We ran r²SCAN+rVV10 on a 3-atom Ag cluster on α-cristobalite SiO2(101) at 4.9 F nm⁻² (lowest form found, unreacted with the surface) (remark: this method missed its lab check) and found that its binding energy per atom against isolated adatoms (positive if bound) is 0.92 eV, its energy to detach one atom as an isolated adatom is 0.97 eV, its energy per atom relative to the bulk metal is 2.01 eV and its binding energy per atom against free atoms (positive if bound) is 1.16 eV.

When silver cluster containing 6 atoms, supported on tungsten(110) (lowest form found, unreacted with the surface) is calculated with PBEsol (remark: the same calculation in r2SCAN+rVV10 missed its lab check), the binding energy per atom against isolated adatoms (positive if bound) is 0.15 eV, the energy to detach one atom as an isolated adatom is 0.23 eV, the energy per atom relative to the bulk metal is -0.18 eV, the binding energy per atom against free atoms (positive if bound) is 3.26 eV, the energy to split into adsorbed clusters of 4 and 2 atoms is 0.36 eV and the energy to split into adsorbed clusters of 3 and 3 atoms is 0.38 eV.

When iridium cluster containing 2 atoms, supported on aluminum(111) (lowest form found, including any reaction with the surface) is calculated with r²SCAN+rVV10 (remark: this method missed its lab check; it reacts with the surface, and a lower structure may well be missing), the binding energy per atom against isolated adatoms (positive if bound) is 0.36 eV, the energy per atom relative to the bulk metal is 0.50 eV and the binding energy per atom against free atoms (positive if bound) is 7.08 eV.

When an adsorbed iridium cluster of 3 atoms on clean InP(110) (lowest form found, including any reaction with the surface) is calculated with r²SCAN+rVV10 (remark: this method missed its lab check; an atom lies within the surface; may include a change of the surface itself; it reacts with the surface, and a lower structure may well be missing), the binding energy per atom against isolated adatoms (positive if bound) is 1.51 eV.

We ran PBEsol on 2-atom W cluster on clean Si(100), p(2×2) asymmetric-dimer reconstruction (lowest form found, unreacted with the surface) (remark: the same calculation in r2SCAN+rVV10 missed its lab check; may include a change of the surface itself; rests on an intact structure that is metastable against reacting with the surface) and found that its binding energy per atom against isolated adatoms (positive if bound) is 0.23 eV, its energy to detach one atom as an isolated adatom is 0.46 eV, its energy per atom relative to the bulk metal is 2.35 eV and its binding energy per atom against free atoms (positive if bound) is 6.79 eV.

We ran PBEsol on a 3-atom Pt cluster on the bare m-HfO2(-111) surface (lowest form found, unreacted with the surface) (remark: the same calculation in r2SCAN+rVV10 missed its lab check; rests on an intact structure that is metastable against reacting with the surface) and found that its binding energy per atom against isolated adatoms (positive if bound) is 1.10 eV and its energy to detach one atom as an isolated adatom is 2.15 eV.

We ran HSE06+D3(BJ)//r²SCAN+rVV10 on a 2-atom Mo cluster on bare Si0.5Ge0.5(100), with buckled dimers (p(2×2)) (lowest form found, unreacted with the surface) (remark: the same calculation in r2SCAN+rVV10 missed its lab check; may include a change of the surface itself; an atom lies within the surface; rests on an intact structure that is metastable against reacting with the surface; the program warned about an electronic state) and found that its binding energy per atom against isolated adatoms (positive if bound) is 0.62 eV and its energy to detach one atom as an isolated adatom is 1.25 eV.

When molybdenum cluster containing 4 atoms, supported on copper(100) (lowest form found, unreacted with the surface) is calculated with r²SCAN+rVV10 (remark: this method missed its lab check), the binding energy per atom against isolated adatoms (positive if bound) is 1.56 eV, the energy to detach one atom as an isolated adatom is 2.52 eV, the energy per atom relative to the bulk metal is 1.76 eV, the binding energy per atom against free atoms (positive if bound) is 4.23 eV and the energy to split into adsorbed clusters of 2 and 2 atoms is 1.93 eV.

When Ru_2 adsorbed on pristine β-Si3N4(0001) (lowest form found, unreacted with the surface) is calculated with HSE06+D3(BJ)//r²SCAN+rVV10 (remark: the same calculation in r2SCAN+rVV10 missed its lab check; the program warned about an electronic state; the surface is metastable, as it has a lower form), the binding energy per atom against isolated adatoms (positive if bound) is -0.14 eV, the energy to detach one atom as an isolated adatom is -0.27 eV and the binding energy per atom against free atoms (positive if bound) is 4.96 eV.

When a 3-atom Rh cluster on Ru(0001) (lowest form found, unreacted with the surface) is calculated with r²SCAN+rVV10 (remark: this method missed its lab check), the binding energy per atom against isolated adatoms (positive if bound) is 0.29 eV, the energy to detach one atom as an isolated adatom is 0.59 eV, the energy per atom relative to the bulk metal is 0.59 eV and the binding energy per atom against free atoms (positive if bound) is 5.20 eV.

When a 3-atom palladium nucleus on clean TiN(111) (Ti-terminated) (lowest form found, unreacted with the surface) is calculated with PBEsol (remark: the same calculation in r2SCAN+rVV10 missed its lab check; includes a change of the slab's own moment; the program warned about an electronic state; the slab's magnetism may be an artefact), the binding energy per atom against isolated adatoms (positive if bound) is 0.15 eV and the energy to detach one atom as an isolated adatom is 0.27 eV.

When ruthenium cluster containing 3 atoms, supported on platinum(111) (lowest form found, unreacted with the surface) is calculated with RPBE (remark: the same calculation in r2SCAN+rVV10 missed its lab check; its magnetic state differs between methods), the binding energy per atom against isolated adatoms (positive if bound) is 0.43 eV, the energy to detach one atom as an isolated adatom is 0.79 eV, the energy per atom relative to the bulk metal is 1.48 eV and the binding energy per atom against free atoms (positive if bound) is 4.50 eV.